Computed values

Formula  Symmetry  Case  Method  Remark  Work function φ [eV]
Hf2TaTe6  C2/m  sheet, 1 layer  rev-vdW-DF2  -  4.72
CuNi2Hf  No. 139  (100) facet, 3.8 Å thick  r²SCAN  -  4.03
AlHf8  No. 139  (001) facet, 4.3 Å thick  r²SCAN  -  3.75
RuMo2V3  No. 123  (110) facet, 4.3 Å thick  r2SCAN+SOC  -  4.52
Co2Pt2Cu  Imm2  (110) surface, 8.5 Å film  r²SCAN  -  5.15
Pd6SnSb2  P-62m  (10-10) surface, 12.9 Å film  HSE  -  4.64
Al4Ti2Y  No. 139  (100) facet, 3.4 Å thick  HSE  -  4.47
Sn2SrGe2  No. 164  (10-11) facet, 10.6 Å thick  HSE  -  3.96
SnSc4C2Se  No. 187  (11-20) facet, 6.8 Å thick  r²SCAN  -  2.83
Mg2Sr3  No. 123  (101) facet, 12.3 Å thick  r2SCAN+SOC  -  2.84
BiInPd2Ti2  No. 122  (110) facet, 6.6 Å thick  GGA-PBEsol  -  4.21
CaAlSi  I41md  (100) surface, 8.4 Å film  BEEF-vdW  -  3.88
TiHf4SSe9  -  neutral missing hafnium atom (site 1 of 4) in a sheet, 30 atoms/cell  HSE  doubtful  6.28
ordered Hf0.5Zr0.5Zn2  No. 71  (100) facet, 4.3 Å thick  r2SCAN+SOC  -  4.28
CuZrSi2  No. 129  (100) facet, 3.7 Å thick  r²SCAN  -  4.64
SrAuBi  P63mc  (11-20) surface, 12.1 Å film  GGA-PBEsol  -  3.59